DFT results

Q: What does r2SCAN+rVV10//rev-vdW-DF2 give for the decomposition of chemisorbed or physisorbed Ti(NH)Cl$_{4}$ to surface-bound Ti(NH)Cl$_{3}$ and Cl on N/Ti-terminated TiN(100) (remark: the same calculation in rev-vdW-DF2 missed its lab check)?
A: The activation energy (E$_{a}$) relative to the adsorbed reactant state is 0.56 eV.

Q: What does HSE06 on r2SCAN geometries give for a Zn atom (neighbours O at 1.95, 1.99, 2.03 and 2.46 Å; H at 1.70 Å; nearest metal Zn at 2.92 Å; 1.7 Å from the defect) at an O vacancy holding one H (charge +1; as H on metal; the missing O was bonded to 1 In, 1 Ga and 2 Zn; nearest metals In at 1.9 Å, Zn at 2.0 Å, Zn at 2.1 Å, Ga at 2.2 Å and Ga at 3.6 Å) in amorphous mixed oxide of indium, gallium and zinc in the atomic proportions 2:1:1 (remark: such values missed their lab check; a learned potential made the glass)?
A: The ⁶⁷Zn C_Q is -23.8 MHz and the electric-field-gradient (EFG) asymmetry η is 0.73.

Q: What does scalar-relativistic r2SCAN give for an isolated pair of neutral Cr and Ge atoms (lowest electronic state found, spin-unrestricted)?
A: The ⟨S²⟩ value at R = 1.2 Å is 6.08, the ⟨S²⟩ value at R = 1.3 Å is 6.10, the ⟨S²⟩ value at R = 1.4 Å is 6.13, the ⟨S²⟩ value at R = 1.5 Å is 6.18, the ⟨S²⟩ value at R = 1.6 Å is 6.27 and the ⟨S²⟩ value at R = 1.8 Å is 6.59.

Q: What does scalar-relativistic r2SCAN give for the isolated neutral Sb–Pb diatomic system (spin-polarized (unrestricted), lowest state found)?
A: The ⟨S²⟩ value at R = 1.5 Å is 0.76, the ⟨S²⟩ value at R = 1.6 Å is 0.76, the ⟨S²⟩ value at R = 1.8 Å is 0.76, the ⟨S²⟩ value at R = 2 Å is 0.76, the ⟨S²⟩ value at R = 2.2 Å is 0.76 and the ⟨S²⟩ value at R = 2.4 Å is 0.76.

Task: estimate the r2SCAN meta-GGA result for an O atom (neighbours Zn at 1.95 Å (which has 4 O), Zn at 1.99 Å (4 O), Zn at 2.06 Å (4 O), In at 2.22 Å (4 O); 2.88 Å from the defect) at an O vacancy holding one H (charge 0; as H on metal; the missing O was bonded to 1 In and 3 Zn; nearest metals In at 1.9 Å, Zn at 1.9 Å, In at 2.4 Å, In at 2.6 Å and Zn at 3.2 Å) in amorphous In-Zn-O with In:Zn = 1:2 (remark: not checked against measurements; a learned potential made the glass; it may ionize in a larger cell; this form is never the stable one in HSE06).
Answer: A$_{iso}$(¹⁷O) -45.9 MHz, smallest-magnitude ¹⁷O A-tensor principal component -36.4 MHz, oxygen-17 principal hyperfine parameter A of intermediate magnitude -36.6 MHz and ¹⁷O HFC tensor principal value of greatest magnitude -64.7 MHz

Q: What does PBEsol with a finer k-mesh on r2SCAN+rVV10 geometries give for an MFM capacitor at V = 0 (film: Pca21 ZrO$_{2}$ (001), both electrodes: Mo (110)) (abrupt single-domain model, 6 cation planes across the film, bcc Mo lattice-matched to the film by strain, cubic fluorite as the polarization reference) (remark: the same calculation in HSE06 missed its lab check; the film is so thin that its interfaces distort its middle)?
A: The electron Schottky barrier height with polarization pointing away from the interface is 1.18 eV, the electron Schottky barrier height with polarization pointing toward the interface is 1.10 eV, the hole barrier Φ$_{h}$ at the interface with negative bound polarization charge is 2.70 eV and the φ$_{Bp}$ at the interface where P points from the film into the electrode is 2.79 eV.

Task: estimate the r2SCAN meta-GGA result for an extra N atom in amorphous Ru50Ta50 (mean over cells, at the highest saddle of the easiest endless path) (remark: a learned potential made the glass).
Answer: distance from N to the nearest host atom 2.00 Å and coordination number of N 4.7

Q: What does HSE06+rVV10 on r2SCAN+rVV10 geometries give for one lead atom on free-standing monolayer 1H-MoS$_{2}$ with a vacancy of one molybdenum and three of its sulfur neighbours (cut from the upper face) (remark: not checked against measurements; leaving the opening costs more)?
A: The E$_{a}$ for penetration of the sheet from above, from the landing site is 1.41 eV and the through-sheet diffusion barrier from below, starting at the landing site is 1.56 eV.